compound  symmetry  theory  result
Hg₅O₄Br₂  Ibam, #72  DFT (r2SCAN)  mean Bader basin volume (Hg) 21.5 Å³; mean Bader basin volume (O) 12.9 Å³; mean Bader basin volume (Br) 30.4 Å³
NaTlPuCl6  P-31c  r²SCAN+U  mean Bader basin volume (Na) 9.3 Å³; mean Bader basin volume (Tl) 33.9 Å³; mean Bader basin volume (Pu) 18.1 Å³; mean Bader basin volume (Cl) 36.2 Å³
Ba₃Mg₇In₂  P2/m, #10  DFT (r2SCAN)  mean Bader basin volume (Ba) 33.9 Å³; mean Bader basin volume (Mg) 25.8 Å³; mean Bader basin volume (In) 56.9 Å³
La3MnAlS7  P63  DFT (r2SCAN)  mean Bader basin volume (La) 20.9 Å³; mean Bader basin volume (Mn) 10.9 Å³; mean Bader basin volume (Al) 4.9 Å³; mean Bader basin volume (S) 28.3 Å³
Ba6PtAu2P  R3  DFT (r2SCAN)  mean Bader basin volume (Ba) 37.4 Å³; mean Bader basin volume (Pt) 47.9 Å³; mean Bader basin volume (Au) 53.3 Å³; mean Bader basin volume (P) 45.3 Å³
Sr₂CoTiO₆  P4/mmm, #123  r²SCAN+U  mean Bader basin volume (Sr) 15.2 Å³; mean Bader basin volume (Co) 6.8 Å³; mean Bader basin volume (Ti) 6.6 Å³; mean Bader basin volume (O) 12.0 Å³
SrRh₆Sn₃Sb  P-6m2, #187  DFT (r2SCAN)  mean Bader basin volume (Sr) 17.9 Å³; mean Bader basin volume (Rh) 18.9 Å³; mean Bader basin volume (Sn) 18.7 Å³; mean Bader basin volume (Sb) 15.7 Å³
CaYPdZn  Amm2, #38  DFT (r2SCAN)  mean Bader basin volume (Ca) 14.9 Å³; mean Bader basin volume (Y) 18.9 Å³; mean Bader basin volume (Pd) 32.6 Å³; mean Bader basin volume (Zn) 28.2 Å³
La₂GaGe₃  Pmm2, #25  DFT (r2SCAN)  mean Bader basin volume (La) 23.7 Å³; mean Bader basin volume (Ga) 21.8 Å³; mean Bader basin volume (Ge) 24.6 Å³
ScCu₃  Pmmn, #59  DFT (r2SCAN)  mean Bader basin volume (Sc) 10.2 Å³; mean Bader basin volume (Cu) 15.1 Å³
YSc₃O₆  P2₁/m, #11  DFT (r2SCAN)  mean Bader basin volume (Y) 11.8 Å³; mean Bader basin volume (Sc) 8.4 Å³; mean Bader basin volume (O) 13.0 Å³
TiTaRh  C2/m, #12  DFT (r2SCAN)  mean Bader basin volume (Ti) 10.7 Å³; mean Bader basin volume (Ta) 17.5 Å³; mean Bader basin volume (Rh) 19.8 Å³
C₁₅H₁₀BF₂NO  P-1, #2  r²SCAN+rVV10  mean Bader basin volume (C) 10.1 Å³; mean Bader basin volume (H) 6.0 Å³; mean Bader basin volume (B) 1.1 Å³; mean Bader basin volume (O) 14.8 Å³; mean Bader basin volume (N) 11.6 Å³; mean Bader basin volume (F) 15.9 Å³
Ta₃Nb₃Sn₂  Pmm2, #25  DFT (r2SCAN)  mean Bader basin volume (Ta) 18.1 Å³; mean Bader basin volume (Nb) 17.0 Å³; mean Bader basin volume (Sn) 21.7 Å³
9R Na  R-3m  DFT (r2SCAN)  mean Bader basin volume (Na) 26.8 Å³
Ce2AgBr8  C2/m  r²SCAN+rVV10  mean Bader basin volume (Ag) 20.1 Å³; mean Bader basin volume (Ce) 19.8 Å³; mean Bader basin volume (Br) 33.4 Å³